First-principles data

transition-state theory on rev-vdW-DF2//r2SCAN+rVV10 gives tetrakis(tert-butoxo)hafnium adsorbed on a full inhibitor layer of pyridine (bound by pyridine → C5H4N* + ½ H2; 4.7 per nm²), less one molecule per cell, on bare Cu(111) surface (in-plane cell area 1.48 nm², pressure of the gas 10 Pa) (remark: not checked against measurements; with estimated vibrations) a log10 θeq of the intact molecule at 250 °C, neglecting reactions of -10.3.
transition-state theory on r2SCAN+rVV10 gives tetrakis(dimethylamido)titanium adsorbed on amorphous Al2O3 with 7.2 OH/nm² (in-plane cell area 1.11 nm², pressure of the gas 10 Pa) (remark: not checked against measurements; one patch of a glass that a learned potential made; the slab has a lower form) a log10 θeq of the intact molecule at 250 °C, neglecting reactions of -4.3.
transition-state theory on rev-vdW-DF2//r2SCAN+rVV10 gives (cyclopentadienyl)tris(dimethylamido)hafnium adsorbed on a full inhibitor layer of acetic acid (bound by AcOH + NH2* → C2H3O2* + NH3; 4.3 per nm²) on a-Si3N4 with 4.3 NH2/nm² and 4.3 NH/nm² (in-plane cell area 1.16 nm², pressure of the gas 10 Pa) (remark: not checked against measurements; one patch of a glass that a learned potential made; the slab has a lower form; with estimated vibrations) a log10 θeq of the intact molecule at 250 °C, neglecting reactions of -8.7.
transition-state theory on r2SCAN+rVV10 predicts that tetrakis(tert-butoxo)hafnium adsorbed on a full inhibitor layer of butanal (bound by butanal → C4H7O* + ½ H2; 3.8 per nm²) on bare Ru(0001) surface (in-plane cell area 1.57 nm², pressure of the gas 10 Pa) (remark: not checked against measurements; with estimated vibrations) has a log10 θeq of the intact molecule at 250 °C, neglecting reactions of -7.2.
transition-state theory on optB88-vdW//r2SCAN+rVV10 gives tetrakis(dimethylamido)hafnium adsorbed on bare Mo(110) (1.12 nm² cell, gas at 10 Pa) (remark: not checked against measurements) a log10 θeq of the intact molecule at 250 °C, neglecting reactions of 0.0.
transition-state theory on optB88-vdW//r2SCAN+rVV10 predicts that MoO2Cl2 adsorbed on a full inhibitor layer of 1,2,4-triazole (bound by triazole → C2H2N3* + ½ H2; 5.6 per nm²) on clean TiN (100) facet (in-plane cell area 1.78 nm², pressure of the gas 10 Pa) (remark: not checked against measurements; with estimated vibrations) has a log10 θeq of the intact molecule at 400 °C, neglecting reactions of -8.0.
transition-state theory on rev-vdW-DF2//r2SCAN+rVV10 predicts that bis(ethylbenzene)molybdenum adsorbed on a full inhibitor layer of 3-hexyne (bound by hexyne → C6H9* + ½ H2; 3.4 per nm²) on bare W(110) surface (in-plane cell area 1.48 nm², pressure of the gas 10 Pa) (remark: not checked against measurements; a structure isn't fully relaxed; with estimated vibrations) has a log10 θeq of the intact molecule at 250 °C, neglecting reactions of -8.1.
transition-state theory on r2SCAN+rVV10 predicts that (ethylcyclopentadienyl)(pyrrolyl)ruthenium adsorbed on methylated a-SiO2 representing SiOCH, with surface densities of 2.8 nm⁻² for Si-CH3 and 1.4 nm⁻² for OH (in-plane cell area 1.45 nm², pressure of the gas 10 Pa) (remark: not checked against measurements; one patch of a glass that a learned potential made; the slab may have a lower form) has a log10 θeq of the intact molecule at 250 °C, neglecting reactions of -5.0.